First-principles data

Task: estimate the HSE06 on r²SCAN geometries result for an O atom (bonded to 1 In and 3 Zn; 3.42 Å from the defect) at an O vacancy holding one H (charge +1; as H on metal; the missing O was bonded to 3 Zn; nearest metals Zn at 1.7 Å, Zn at 1.8 Å, Zn at 2.7 Å, Zn at 2.9 Å and Zn at 3.2 Å) in amorphous InZnO_x (In/Zn = 1/2) (remark: such values missed their lab check; a learned potential made the glass).
Answer: oxygen-17 quadrupolar coupling C_Q -1.54 MHz

Task: estimate the DFT (r2SCAN) result for an O atom (bonded to 4 In; 3.93 Å from the defect) at interstitial H (charge -1; as H on metal; nearest metals In at 2.1 Å, In at 2.2 Å, In at 2.4 Å, In at 2.5 Å and In at 3.2 Å) in amorphous In2O3 (remark: such values missed their lab check; a learned potential made the glass; usually not the lowest form at this charge; includes a lasting rearrangement of the glass; the sign means little, as η is near 1).
Answer: oxygen-17 quadrupolar coupling C_Q -2.39 MHz and electric-field-gradient (EFG) asymmetry η 0.93

Q: What does LAK on r²SCAN geometries give for an O atom (bonded to 2 Ga and 1 Zn; 2.92 Å from the defect) at an O vacancy holding one H (charge +1; as H on metal; the missing O was bonded to 3 Ga; nearest metals Ga at 1.6 Å, Ga at 2.2 Å, Ga at 2.7 Å, Zn at 3.2 Å and Ga at 3.5 Å) in amorphous GaZnO_x (Ga/Zn = 2/1) (remark: such values missed their lab check; a learned potential made the glass)?
A: The oxygen-17 quadrupolar coupling C_Q is 4.68 MHz.

Task: estimate the LAK on r²SCAN geometries result for an O atom (bonded to 3 In and 1 Ga; to 2 In and 1 Ga without the defect; 3.21 Å from the defect) at an O vacancy (charge 0; the missing O was bonded to 2 In, 1 Ga and 1 Zn; nearest metals Zn at 1.5 Å, Ga at 1.6 Å, In at 2.7 Å, In at 2.7 Å and Zn at 3.2 Å) in In-Ga-Zn oxide (amorphous, 2:1:2 metal atomic ratio) (remark: such values missed their lab check; a learned potential made the glass).
Answer: oxygen-17 quadrupolar coupling C_Q 2.92 MHz

Q: What does LAK on r²SCAN geometries give for an O atom (bonded to 3 In; 3.28 Å from the defect) at an O vacancy holding one H (charge +1; as H on metal; the missing O was bonded to 1 In and 2 Ga; nearest metals Ga at 1.9 Å, In at 2.3 Å, Ga at 2.8 Å, In at 3.5 Å and In at 3.6 Å) in amorphous InGaO_x (In/Ga = 1/1) (remark: such values missed their lab check; a learned potential made the glass)?
A: The oxygen-17 quadrupolar coupling C_Q is -3.39 MHz.

Q: What does r²SCAN with semicore states give for an O atom (bonded to 1 Ga and 3 Zn at 1.91 to 2.05 Å) in amorphous GaZnO_x (Ga/Zn = 1/2) (defect-free, quenched sample 7) (remark: such values missed their lab check; a learned potential made the glass)?
A: The oxygen-17 quadrupolar coupling C_Q is -1.21 MHz.

Task: estimate the HSE06 on r²SCAN geometries result for an O atom (bonded to 2 Ga and 1 Zn; 2.47 Å from the defect) at an O vacancy holding one H (charge -1; as H on metal; the missing O was bonded to 2 Ga and 1 Zn; nearest metals Ga at 1.6 Å, Ga at 1.6 Å, Zn at 2.3 Å, Ga at 2.9 Å and Ga at 3.1 Å) in amorphous Ga-Zn oxide (Ga:Zn = 5:1) (remark: such values missed their lab check; a learned potential made the glass; metals trap two of the electrons).
Answer: oxygen-17 quadrupolar coupling C_Q 5.80 MHz

Q: What does LAK on r²SCAN geometries give for an O atom (bonded to 2 In, 1 Ga and 1 Zn; to 1 In, 1 Ga and 1 Zn without the defect; 3.32 Å from the defect) at an O vacancy with one H 3.6 Å away (charge -1; as H on metal; the missing O was bonded to 2 In and 1 Zn; the metals nearest to the vacant site are Zn at 1.4 Å, Ga at 1.5 Å, In at 2.4 Å, Zn at 2.9 Å and Zn at 3.5 Å) in InGaZnO4 (amorphous, quench rate = 3 K/ps) (remark: such values missed their lab check; a learned potential made the glass; metals trap two of the electrons, and in HSE06 such forms are almost never as stable as charge +1; the sign means little, as η is near 1)?
A: The oxygen-17 quadrupolar coupling C_Q is 2.10 MHz.

Q: What does LAK on r²SCAN geometries give for an O atom (bonded to 2 In, 1 Ga and 1 Zn at 1.92 to 2.21 Å) in In-Ga-Zn oxide (amorphous, 3:1:1 metal atomic ratio) (defect-free, quenched sample 6) (remark: such values missed their lab check; a learned potential made the glass)?
A: The oxygen-17 quadrupolar coupling C_Q is 1.59 MHz.

Q: What does HSE06 on r²SCAN geometries give for an O atom (neighbours Ga at 1.85 Å (which has 4 O), Ga at 1.87 Å (4 O), Ga at 1.91 Å (5 O); 2.41 Å from the defect) at an O vacancy (charge +2; the missing O was bonded to 1 In and 3 Ga; nearest metals Ga at 2.1 Å, Ga at 2.2 Å, Ga at 2.3 Å, In at 2.5 Å and Ga at 3.1 Å) in In-Ga-Zn oxide (amorphous, 1:4:1 metal atomic ratio) (remark: such values missed their lab check; a learned potential made the glass; includes a lasting rearrangement of the glass)?
A: The oxygen-17 quadrupolar coupling C_Q is 5.91 MHz and the electric-field-gradient (EFG) asymmetry η is 0.22.

Task: estimate the LAK on r²SCAN geometries result for an O atom (bonded to 4 In; 3.53 Å from the defect) at interstitial H (charge +1; as a hydroxyl; nearest metals In at 2.4 Å, In at 2.6 Å, In at 2.7 Å, Ga at 2.8 Å and Ga at 2.8 Å) in In-Ga-Zn oxide (amorphous, 4:1:1 metal atomic ratio) (remark: such values missed their lab check; a learned potential made the glass; includes a lasting rearrangement of the glass).
Answer: oxygen-17 quadrupolar coupling C_Q -2.10 MHz

Task: estimate the LAK on r²SCAN geometries result for an O atom (bonded to 3 In and 1 Zn; 3.09 Å from the defect) at interstitial H (charge +1; as a hydroxyl; nearest metals Zn at 2.4 Å, In at 2.6 Å, In at 2.7 Å, In at 2.8 Å and Zn at 2.8 Å) in amorphous In-Zn oxide (In:Zn = 5:1) (remark: such values missed their lab check; a learned potential made the glass).
Answer: oxygen-17 quadrupolar coupling C_Q 4.12 MHz

Task: estimate the HSE06 on r²SCAN geometries result for an O atom (bonded to 1 Ga and 2 Zn; 2.97 Å from the defect) at interstitial H (charge -1; as H on metal; nearest metals Zn at 1.7 Å, Zn at 1.7 Å, Ga at 2.6 Å, Ga at 3.0 Å and Zn at 3.4 Å) in amorphous GaZnO_x (Ga/Zn = 1/1) (remark: such values missed their lab check; a learned potential made the glass; the structure isn't a minimum in HSE06; usually not the lowest form at this charge).
Answer: oxygen-17 quadrupolar coupling C_Q 5.55 MHz

Task: estimate the HSE06 on r²SCAN geometries result for an O atom (bonded to 2 In and 1 Ga; 2.68 Å from the defect) at interstitial H (charge -1; as a hydroxyl; nearest metals In at 2.5 Å, In at 2.6 Å, In at 2.6 Å, Ga at 2.7 Å and Zn at 3.0 Å) in amorphous In-Ga-Zn oxide (In:Ga:Zn = 5:1:3) (remark: such values missed their lab check; a learned potential made the glass; it may ionize in a larger cell; metals trap two of the electrons, and in HSE06 such forms are almost never as stable as charge +1).
Answer: oxygen-17 quadrupolar coupling C_Q 5.11 MHz

Q: What does r²SCAN with semicore states give for an O atom (bonded to 3 Ga at 1.83 to 1.92 Å) in In-Ga-Zn oxide (amorphous, 2:3:1 metal atomic ratio) (defect-free, quenched sample 8) (remark: such values missed their lab check; a learned potential made the glass)?
A: The oxygen-17 quadrupolar coupling C_Q is 5.42 MHz.

Task: estimate the r²SCAN with semicore states result for an O atom (bonded to 1 In, 1 Ga and 2 Zn at 1.90 to 2.18 Å) in amorphous In-Ga-Zn oxide (In:Ga:Zn = 3:2:1) (defect-free, quenched sample 7) (remark: such values missed their lab check; a learned potential made the glass).
Answer: oxygen-17 quadrupolar coupling C_Q 1.58 MHz

Q: What does HSE06 on r²SCAN geometries give for an O atom (bonded to 1 In and 2 Ga; to 2 In and 1 Ga without the defect; 3.66 Å from the defect) at an O vacancy (charge 0; the missing O was bonded to 2 In and 1 Ga; nearest metals Ga at 1.6 Å, In at 1.7 Å, In at 2.7 Å, In at 2.9 Å and Ga at 3.4 Å) in amorphous InGaO_x (In/Ga = 1/2) (remark: such values missed their lab check; a learned potential made the glass; the sign means little, as η is near 1)?
A: The oxygen-17 quadrupolar coupling C_Q is -4.94 MHz.

Task: estimate the LAK on r²SCAN geometries result for an O atom (bonded to 1 In and 3 Zn; 3.76 Å from the defect) at an O vacancy (charge 0; the missing O was bonded to 2 In and 2 Zn; nearest metals In at 1.7 Å, Zn at 1.7 Å, In at 2.4 Å, Zn at 2.7 Å and Zn at 3.1 Å) in In-Ga-Zn oxide (amorphous, 5:1:6 metal atomic ratio) (remark: such values missed their lab check; a learned potential made the glass).
Answer: oxygen-17 quadrupolar coupling C_Q -1.34 MHz

Q: What does DFT (r2SCAN) give for an O atom (bonded to 3 In and 1 Zn; 3.89 Å from the defect) at an O vacancy holding one H (charge -1; as H on metal; the missing O was bonded to 3 In and 1 Zn; nearest metals In at 2.1 Å, In at 2.1 Å, Zn at 2.2 Å, In at 2.6 Å and Zn at 3.7 Å) in In-Ga-Zn oxide (amorphous, 10:1:1 metal atomic ratio) (remark: such values missed their lab check; a learned potential made the glass; it may ionize in a larger cell; metals trap two of the electrons, and in HSE06 such forms are almost never as stable as charge +1)?
A: The oxygen-17 quadrupolar coupling C_Q is 3.22 MHz and the electric-field-gradient (EFG) asymmetry η is 0.59.

Task: estimate the HSE06 on r²SCAN geometries result for an O atom (bonded to 1 In, 1 Ga and 1 Zn; 2.79 Å from the defect) at an O vacancy (charge +2; the missing O was bonded to 4 In; nearest metals In at 2.3 Å, In at 2.4 Å, In at 2.5 Å, In at 2.6 Å and Ga at 3.5 Å) in In-Ga-Zn oxide (amorphous, 3:1:2 metal atomic ratio) (remark: such values missed their lab check; a learned potential made the glass).
Answer: oxygen-17 quadrupolar coupling C_Q 5.76 MHz

Task: estimate the HSE06 on r²SCAN geometries result for an O atom (bonded to 1 In, 1 Ga and 1 Zn; 3.79 Å from the defect) at an O vacancy holding two H (charge +2; as one H on metal and a hydroxyl; the missing O was bonded to 2 Ga and 1 Zn; nearest metals Ga at 1.8 Å, Ga at 1.9 Å, Zn at 2.6 Å, Zn at 3.2 Å and Ga at 3.4 Å) in In-Ga-Zn oxide (amorphous, 1:3:6 metal atomic ratio) (remark: such values missed their lab check; a learned potential made the glass).
Answer: oxygen-17 quadrupolar coupling C_Q 3.77 MHz

Q: What does LAK on r²SCAN geometries give for an O atom (bonded to 1 Ga and 2 Zn at 1.81 to 1.93 Å) in amorphous GaZnO_x (Ga/Zn = 1/5) (defect-free, quenched sample 5) (remark: such values missed their lab check; a learned potential made the glass)?
A: The oxygen-17 quadrupolar coupling C_Q is 3.60 MHz.

Q: What does LAK on r²SCAN geometries give for an O atom (of a hydroxyl; neighbours Ga at 1.87 Å (which has 4 O), Ga at 2.22 Å (5 O); H at 0.969 Å; 0.97 Å from the defect) at interstitial H (charge +1; as a hydroxyl; nearest metals Ga at 2.4 Å, Ga at 2.7 Å, Ga at 3.1 Å, Ga at 3.3 Å and Ga at 3.3 Å) in glassy Ga2O3 (remark: such values missed their lab check; a learned potential made the glass; the sign means little, as η is near 1)?
A: The oxygen-17 quadrupolar coupling C_Q is -6.90 MHz and the electric-field-gradient (EFG) asymmetry η is 0.93.

Task: estimate the r²SCAN with semicore states result for an O atom (bonded to 3 In and 1 Ga at 1.88 to 2.44 Å) in amorphous InGaO_x (In/Ga = 1/5) (defect-free, quenched sample 7) (remark: such values missed their lab check; a learned potential made the glass).
Answer: oxygen-17 quadrupolar coupling C_Q 3.15 MHz

Task: estimate the LAK on r²SCAN geometries result for an O atom (bonded to 3 In and 1 Ga; 3.74 Å from the defect) at interstitial H (charge -1; as a hydroxyl; nearest metals In at 2.6 Å, In at 2.6 Å, In at 3.0 Å, In at 3.0 Å and Ga at 3.2 Å) in amorphous InGaO_x (In/Ga = 3/1) (remark: such values missed their lab check; a learned potential made the glass; it may ionize in a larger cell; metals trap two of the electrons, and in HSE06 such forms are almost never as stable as charge +1; includes a lasting rearrangement of the glass).
Answer: oxygen-17 quadrupolar coupling C_Q -2.64 MHz

Task: estimate the HSE06 on r²SCAN geometries result for an O atom (bonded to 3 In and 1 Ga; 2.82 Å from the defect) at an O vacancy holding two H (charge +2; as one H on metal and a hydroxyl; the missing O was bonded to 1 In and 2 Ga; nearest metals Ga at 1.8 Å, Ga at 2.0 Å, In at 2.6 Å, In at 3.3 Å and In at 3.3 Å) in amorphous InGaO_x (In/Ga = 2/1) (remark: such values missed their lab check; a learned potential made the glass; includes a lasting rearrangement of the glass).
Answer: oxygen-17 quadrupolar coupling C_Q -1.59 MHz

Task: estimate the DFT (r2SCAN) result for an O atom (bonded to 1 Ga and 2 Zn; 1.49 Å from the defect) at interstitial H (charge -1; as a hydroxyl; nearest metals Zn at 2.5 Å, Zn at 2.6 Å, Zn at 2.6 Å, Ga at 2.7 Å and In at 2.7 Å) in In-Ga-Zn oxide (amorphous, 2:1:3 metal atomic ratio) (remark: such values missed their lab check; a learned potential made the glass; it may ionize in a larger cell; metals trap two of the electrons, and in HSE06 such forms are almost never as stable as charge +1; the sign means little, as η is near 1).
Answer: oxygen-17 quadrupolar coupling C_Q 3.14 MHz and electric-field-gradient (EFG) asymmetry η 1

Q: What does DFT (r2SCAN) give for an O atom (bonded to 2 In and 2 Zn; 3.95 Å from the defect) at interstitial H (charge -1; as H on metal; nearest metals Zn at 1.6 Å, In at 2.0 Å, In at 2.7 Å, Zn at 2.7 Å and Zn at 2.8 Å) in amorphous InZnO_x (In/Zn = 1/1) (remark: such values missed their lab check; a learned potential made the glass; usually not the lowest form at this charge; includes a lasting rearrangement of the glass)?
A: The oxygen-17 quadrupolar coupling C_Q is 2.49 MHz and the electric-field-gradient (EFG) asymmetry η is 0.74.

Task: estimate the HSE06 on r²SCAN geometries result for an O atom (bonded to 2 Ga and 1 Zn; 2.93 Å from the defect) at interstitial H (charge +1; as a hydroxyl; nearest metals Ga at 2.3 Å, Zn at 2.4 Å, Zn at 2.5 Å, Zn at 2.7 Å and Ga at 2.9 Å) in In-Ga-Zn oxide (amorphous, 1:3:2 metal atomic ratio) (remark: such values missed their lab check; a learned potential made the glass; includes a lasting rearrangement of the glass).
Answer: oxygen-17 quadrupolar coupling C_Q 4.67 MHz

Q: What does r²SCAN with semicore states give for an O atom (bonded to 1 In and 3 Zn at 1.94 to 2.11 Å) in amorphous InZnO_x (In/Zn = 1/3) (defect-free, quenched sample 6) (remark: such values missed their lab check; a learned potential made the glass)?
A: The oxygen-17 quadrupolar coupling C_Q is 2.06 MHz.

Task: estimate the LAK on r²SCAN geometries result for an O atom (bonded to 2 Ga and 2 Zn; 3.15 Å from the defect) at an O vacancy holding one H (charge -1; as H on metal; the missing O was bonded to 1 In, 1 Ga and 1 Zn; nearest metals Ga at 1.6 Å, Zn at 1.7 Å, In at 2.5 Å, Zn at 3.2 Å and Ga at 3.2 Å) in In-Ga-Zn oxide (amorphous, 1:2:1 metal atomic ratio) (remark: such values missed their lab check; a learned potential made the glass; metals trap two of the electrons, and in HSE06 such forms are almost never as stable as charge +1).
Answer: oxygen-17 quadrupolar coupling C_Q 2.72 MHz

Task: estimate the HSE06 on r²SCAN geometries result for an O atom (bonded to 5 Zn; 2.87 Å from the defect) at an O vacancy (charge +2; the missing O was bonded to 2 In and 2 Zn; nearest metals In at 2.2 Å, Zn at 2.2 Å, In at 2.4 Å, Zn at 2.5 Å and Zn at 3.2 Å) in amorphous In-Zn oxide (In:Zn = 1:5) (remark: such values missed their lab check; a learned potential made the glass; the structure isn't a minimum in HSE06; the sign means little, as η is near 1).
Answer: oxygen-17 quadrupolar coupling C_Q -1.97 MHz